Simulation summary

| Compound | Space group | System | Theory | Remark | Result |
|---|---|---|---|---|---|
| Ni2GeNb | Pmmn | (100) surface, 4.0 Å film | DFT-PBEsol | - | average DOS within approximately ±0.2 eV of the Fermi level 1.107 states/eV per atom |
| VTiSi₄ | F222 | - | DFT-PBEsol | - | average DOS within approximately ±0.2 eV of the Fermi level 0.326 states/eV per atom |
| ZnO | - | (10-10) film, about 11 Å thick, with Mn for the outermost Zn | DFT-PBE | - | average DOS within approximately ±0.2 eV of the Fermi level 0.063 states/eV per atom; spin polarization near the Fermi level 64.49 %; largest atomic spin magnetic moment 4.265 Bohr magnetons |
| Al₄CuRh | I422 | - | DFT-PBEsol | doubtful | average DOS within approximately ±0.2 eV of the Fermi level 0.389 states/eV per atom |